Task: estimate the PBEsol on rescaled r2SCAN geometries (VASP) result for Tl on Si's site at the stacking fault (4,1) on (0001) in SiC (P63mc) (4H, Zhdanov sequence towards the Si face, q = -1) (remark: not checked against measurements; uncertain by about 0.005 eV from the potential step across the fault).
Answer: segregation energy (on the site nearest the fault plane, negative if bound, from the bulk's hexagonal site, from the side of the polar fault on which the guest's energy is lower) 0.012 eV and segregation energy (on the lowest site near the fault, negative if bound, from the bulk's hexagonal site, from the side of the polar fault on which the guest's energy is lower) -0.070 eV

Q: What does PBEsol on rescaled r2SCAN geometries (VASP) give for interstitial H at the extrinsic stacking fault on (111) in Ge (Fd-3m) (charge +1) (remark: not checked against measurements)?
A: The segregation energy (on the lowest site in or beside the fault, negative if bound) is -0.099 eV.

Q: What does r2SCAN (VASP) give for interstitial K at the intrinsic stacking fault on (111) in Si (Fd-3m) (charge state +1) (remark: not checked against measurements)?
A: The segregation energy (on the lowest site in the fault, negative if bound) is -1.604 eV.

Q: What does r²SCAN give for interstitial He at the coherent twin boundary on (111) in GaSb (F-43m) (a rotation twin, charge 0) (remark: not checked against measurements)?
A: The segregation energy (on the lowest site in the fault, negative if bound) is -0.138 eV.

Task: estimate the RPBE on r2SCAN geometries result for Pd on Ti's site at the stacking fault on (001) in TiSi2 (Fddd) (with a shift of 1/4[110], axes b < a < c) (remark: not checked against measurements).
Answer: segregation energy (on the site nearest the fault plane, negative if bound) -0.207 eV

Q: What does r²SCAN give for Cd on Au's site at the top of the slip by 1/6[11-2] on (111) in Au (Fm-3m) (remark: not checked against measurements)?
A: The segregation energy (on the site nearest the fault plane, negative if bound) is -0.022 eV and the change in the fault energy per 1% of sites (estimated for a dilute random solution) is -0.9 mJ/m².

Task: estimate the HSE06 on r2SCAN geometries result for Y on Al's site at the inversion domain boundary of the type IDB* on (10-10) in AlN (P63mc) (charge state 0) (remark: not checked against measurements).
Answer: segregation energy (on the site nearest the fault plane, negative if bound) -0.066 eV

Q: What does PBEsol on r2SCAN geometries give for V on Nb's site at the coherent twin boundary on (112) in Nb (Im-3m) (after a lateral shift from the ideal structure) (remark: not checked against measurements; the reference site may not be converged; this method finds another magnetic state)?
A: The segregation energy (on the site nearest the fault plane, negative if bound) is -0.040 eV.

Task: estimate the r2SCAN (VASP) result for Sn on Sb's site at the intrinsic stacking fault on (111) in InSb (F-43m) (charge state -1) (remark: not checked against measurements; uncertain by about 0.005 eV from the potential step across the fault).
Answer: segregation energy (on the site nearest the fault plane, negative if bound, from the side of the polar fault on which the guest's energy is lower) 0.019 eV and segregation energy (on the lowest site near the fault, negative if bound, from the side of the polar fault on which the guest's energy is lower) 0.003 eV

Q: What does r2SCAN (VASP) give for interstitial He at the intrinsic stacking fault on (111) in GaP (F-43m) (charge state 0) (remark: not checked against measurements)?
A: The segregation energy (on the lowest site in the fault, negative if bound) is -0.225 eV.

Task: estimate the r²SCAN result for Sb on Rh's site at the intrinsic stacking fault on (111) in Rh (Fm-3m) (remark: not checked against measurements).
Answer: segregation energy (on the site nearest the fault plane, negative if bound) -0.099 eV

Q: What does rev-vdW-DF2 give for hafnium incorporated at one Si lattice site 2.7 Å beneath the IrSi(011) surface (Si-terminated) (lattice constants ordered b < a < c) (remark: this method missed its lab check on pure metals; a whole plane shifted sideways, so it may depend on the slab's size; reference state: a whole plane shifted sideways, so it may depend on the slab's size)?
A: The segregation energy (from the like site 4.5 Å deep, negative if this site is favored) is -0.49 eV.

Task: estimate the r²SCAN result for Zn on B's site at the coherent twin boundary on (111) in BN (F-43m) (a rotation twin, charge -1) (remark: not checked against measurements).
Answer: segregation energy (on the site nearest the fault plane, negative if bound, from the side of the polar fault on which the guest's energy is lower) -0.150 eV

Task: estimate the BEEF-vdW on rescaled rev-vdW-DF2 geometries result for substitutional O at a top-layer Si site of the Si-terminated CoSi2(111) surface (oxygen relaxes away from the ideal site) (remark: the same calculation in rev-vdW-DF2 missed its lab check on pure metals; the thin clean slab is slightly more stable with its upper planes slid; reference state: in this small cell a structure with slid planes lies lower).
Answer: segregation energy (from the like site 6.1 Å deep, negative if this site is favored) -1.40 eV

Q: What does RPBE on r2SCAN geometries give for Sc on Ru's site at the coherent twin boundary on (10-11) in Ru (P63/mmc) (remark: not checked against measurements; the reference site may not be converged)?
A: The segregation energy (on the tighter site in the fault plane, negative if bound) is 0.137 eV and the segregation energy (on the lowest site near the fault, negative if bound) is -0.441 eV.

Q: What does r2SCAN (VASP) give for Sn on B's site at the coherent twin boundary on (111) in BAs (F-43m) (ortho-twin, in the +1 charge state) (remark: not checked against measurements; uncertain by about 0.005 eV from the potential step across the fault)?
A: The segregation energy (on the site nearest the fault plane, negative if bound, from the side of the polar fault on which the guest's energy is lower) is -0.139 eV.

Q: What does PBEsol on rescaled r2SCAN geometries (VASP) give for W on Al's site at the intrinsic stacking fault on (111) in Al (Fm-3m) (remark: not checked against measurements; a relaxation didn't converge; the reference site may not be converged)?
A: The segregation energy (on the site nearest the fault plane, negative if bound) is 0.022 eV and the segregation energy (on the lowest site near the fault, negative if bound) is -0.066 eV.

Q: What does PBEsol on r2SCAN geometries give for Ca on Zn's site at the intrinsic stacking fault on (111) in ZnSe (F-43m) (charge state 0) (remark: not checked against measurements)?
A: The segregation energy (on the site nearest the fault plane, negative if bound) is -0.092 eV.

Q: What does PBEsol on r2SCAN geometries give for Al on In's site at the antiphase boundary on (110) in InP (F-43m) (after in-plane rigid-body translation from the ideal configuration, in the 0 charge state) (remark: not checked against measurements; the reference site may not be converged)?
A: The segregation energy (on the site nearest the fault plane, negative if bound) is 0.257 eV and the segregation energy (on the lowest site near the fault, negative if bound) is 0.072 eV.

Q: What does PBEsol on rescaled r2SCAN geometries (VASP) give for Sb on Ga's site at the intrinsic stacking fault on (111) in GaAs (F-43m) (charge 0) (remark: not checked against measurements)?
A: The segregation energy (on the site nearest the fault plane, negative if bound) is -0.252 eV.

Q: What does RPBE on rescaled rev-vdW-DF2 geometries give for iodine incorporated at one Al lattice site 2.9 Å beneath the NiAl(100) surface (Al-terminated) (remark: the same calculation in rev-vdW-DF2 missed its lab check on pure metals)?
A: The segregation energy (from the like site 5.7 Å deep, negative if this site is favored) is -0.33 eV.

Task: estimate the BEEF-vdW on rescaled rev-vdW-DF2 geometries result for Cu in place of one Mo atom 0.7 Å below the Mo(111) surface (remark: the same calculation in rev-vdW-DF2 missed its lab check on pure metals; reference state: run without spin, though it may be magnetic).
Answer: segregation energy (from the like site 5.2 Å deep, negative if this site is favored) -1.04 eV

Q: What does r²SCAN give for interstitial He at the coherent twin boundary on (112) in Ta (Im-3m) (after a lateral shift from the ideal structure) (remark: not checked against measurements; may not be converged with the cell's size)?
A: The segregation energy (on the lowest site in the fault, negative if bound) is 0.056 eV.

Q: What does PBEsol on r2SCAN geometries give for P on Te's site at the coherent twin boundary on (111) in ZnTe (F-43m) (ortho-twin, in the -1 charge state) (remark: not checked against measurements)?
A: The segregation energy (on the site nearest the fault plane, negative if bound, from the side of the polar fault on which the guest's energy is lower) is 0.029 eV and the segregation energy (on the lowest site near the fault, negative if bound, from the side of the polar fault on which the guest's energy is lower) is 0.000 eV.

Task: estimate the RPBE on rescaled rev-vdW-DF2 geometries result for Ge in place of one Co atom 0.1 Å below the Co/Si-terminated CoSi(100) surface (remark: the same calculation in rev-vdW-DF2 missed its lab check on pure metals).
Answer: segregation energy (from the like site 4.3 Å deep, negative if this site is favored) -3.01 eV

Task: estimate the BEEF-vdW on rescaled rev-vdW-DF2 geometries result for Ni-terminated δ-Ni2Si(100) with I substituted for one Si atom 3.1 Å below the surface (lattice constants ordered b < a < c) (remark: the same calculation in rev-vdW-DF2 missed its lab check on pure metals; metastable, as a structure with a displaced host atom lies lower; reference state: a host atom moved far off its site).
Answer: segregation energy (from the like site 3.5 Å deep, negative if this site is favored) 0.42 eV

Q: What does PBEsol on r2SCAN geometries give for W on Cu's site at the coherent twin boundary on (111) in Cu (Fm-3m) (remark: not checked against measurements)?
A: The segregation energy (on the site nearest the fault plane, negative if bound) is 0.070 eV and the segregation energy (on the lowest site near the fault, negative if bound) is -0.013 eV.

Task: estimate the PBEsol on r2SCAN geometries result for Be on Ir's site at the coherent twin boundary on (111) in Ir (Fm-3m) (remark: not checked against measurements).
Answer: segregation energy (on the site nearest the fault plane, negative if bound) -0.183 eV

Q: What does HSE06 on r2SCAN geometries give for Al on Ga's site at the prismatic stacking fault on (11-20) in GaN (P63mc) (shift vector 1/2[1-101], supercell charge 0) (remark: not checked against measurements)?
A: The segregation energy (on the site nearest the fault plane, negative if bound) is 0.009 eV and the segregation energy (on the lowest site near the fault, negative if bound) is -0.054 eV.

Q: What does PBEsol on r2SCAN geometries give for F on O's site at the prismatic stacking fault on (11-20) in ZnO (P63mc) (shift vector 1/2[1-101], supercell charge +1) (remark: not checked against measurements)?
A: The segregation energy (on the site nearest the fault plane, negative if bound) is -0.311 eV.

Q: What does PBEsol on r2SCAN geometries give for Sn on W's site at the top of the slip by 1/2[11-1] on (112) in W (Im-3m) (remark: not checked against measurements)?
A: The segregation energy (on the site nearest the fault plane, negative if bound) is -1.096 eV.

Q: What does r²SCAN give for Al on Ti's site at the coherent twin boundary through the cations on (111) in TiN (Fm-3m) (remark: not checked against measurements)?
A: The segregation energy (on the site nearest the fault plane, negative if bound) is 1.209 eV, the segregation energy (on the lowest site near the fault, negative if bound) is -0.123 eV and the change in the fault energy per 1% of sites (estimated for a dilute random solution) is 17.6 mJ/m².